Calculated properties

DD-RSH-CAM gives trigonal Hf2PtS5Se [P3m1] (+2% [1-100] uniaxial strain, lateral dimensions fixed) a calculated lowest direct bandgap of 2.104 eV. r²SCAN+SOC predicts that monoclinic YSc3Hf4Ag4 [Cm] (remark: doubtful: it includes the strain energy of another functional's geometry) has an alloy formation enthalpy from the Cmcm parent compounds ScHfAg and YHfAg of 8.022 meV atom⁻¹. LAK gives trigonal Pt2AgGa2 [P-3m1] (remark: doubtful: it includes the strain energy of another functional's geometry) a formation energy of -0.43 eV atom⁻¹. r²SCAN+rVV10 predicts that tetragonal B5N2P2As [I-4m2] (at a pressure of 5 GPa) has a calculated band-gap energy of 0.38 eV. HSEsol gives trigonal Ta2Nb3VC6 [P3m1] an electronic DOS in a window of about ±0.4 eV centered on the Fermi energy of 0.304 states/eV per atom. SevenNet-0 (machine-learned potential) predicts that monoclinic Li3AgSn2O6 [P21] has a frequency of the lowest Γ-point optical mode (negative values denote imaginary frequencies) of 49.41 cm⁻¹. HSE06 hybrid DFT predicts that orthorhombic BaAlNiGe2 [F222] has a calculated band-gap energy of 0.00 eV. rVV10 predicts that trigonal Zr2TiSe3Te3 [P3m1] has a bulk elastic modulus of 32 GPa. WC gives tetragonal AuAg2Zn [P4/mmm] (with the lattice vectors of AuCu2Zn) a calculated band-gap energy of 0.00 eV. DFT (PBEsol) gives cubic V2MoRh [Fm-3m] a direction-averaged ωp of 4.935 eV, a product of resistivity and electron mean free path, averaged over directions of 6.896 10⁻¹⁶ Ω m², a Hill-averaged Poisson ratio of 0.324, a speed of sound (longitudinal, polycrystalline) of 6.464 km/s, a S-wave velocity of the polycrystalline material of 3.300 km/s and a θD from the mean sound velocity of 461.4 K. SevenNet-l3i5 (machine-learned potential) gives rhombohedral Co2NiGe2 [R3m] (under uniaxial strain of -1.6% in the [11-20] direction) a volume of 12.1 A^3/atom. WC predicts that Rb2AuH5 [I4mm] (remark: without LO-TO splitting) has a highest Γ-point phonon frequency of 2049 cm⁻¹. optB88-vdW gives triclinic HgHCl [P1] a directionally averaged hole effective mass (harmonic mean) of 1.318 m0. DFT-LDA predicts that Ba2AgP [R3m] has a θD from the mean sound velocity of 170.7 K. DFT (PBEsol) predicts that CuPt-ordered In0.5Al0.5P [R3m] (under uniaxial strain of -1% in the [0001] direction) has a volume of 22.6 A^3/atom. MACE-MPA-0+D3(BJ) (machine-learned potential) predicts that Y2ScCu2AgO6 [C2] has a formation energy of -2.44 eV atom⁻¹. DFT (PBEsol) gives tetragonal MnRh2Al3 [P4/mmm] (+3% (110) biaxial strain, out-of-plane dimension fixed) a calculated band-gap energy of 0.00 eV. r2SCAN meta-GGA gives tetragonal In3AuSb4 [I-42m] a frequency of the lowest Γ-point optical mode (negative values denote imaginary frequencies) of 37.92 cm⁻¹. DFT (PBEsol) gives Sc4Co [I4/m] (+0.5% biaxial strain in the (100) plane) (remark: without LO-TO splitting) a highest Γ-point phonon frequency of 239 cm⁻¹. r²SCAN+rVV10 predicts that trigonal BaSr2MgSi2O8 [P-3m1] has a volume of 13.0 A^3/atom. r²SCAN+D3(BJ) predicts that cubic double perovskite strontium aluminum tantalate has a frequency of the lowest Γ-point optical mode (negative values denote imaginary frequencies) of 41.90 cm⁻¹, an average ε∞ of 4.019, an orientationally averaged refractive index in the long-wavelength limit of 2.005 and a refractive index difference ne − no of 0.000. PET-MAD-S 1.6 (machine-learned potential) gives orthorhombic FeRu3Ga12 [Amm2] (+3.6% isotropic strain within the (001) plane) (remark: without LO-TO splitting) a highest Γ-point phonon frequency of 328 cm⁻¹. HSE06 hybrid DFT gives trigonal CdHgZn4Te6 [P3m1] a frequency of the lowest Γ-point optical mode (negative values denote imaginary frequencies) of 20.38 cm⁻¹. HSE06 hybrid DFT predicts that tetragonal BSi2As [I-42d] (+1.5% isotropic strain within the (001) plane) has a length of lattice vector a of 5.152 angstrom, a c-axis lattice parameter of 9.932 angstrom, a crystal density of 3.575 g/cc, a mean distance to the closest neighbouring atom of 2.127 angstrom, a smallest first-neighbour distance of arsenic of 2.404 angstrom and a longest As–neighbour distance in the first coordination sphere of 2.404 angstrom.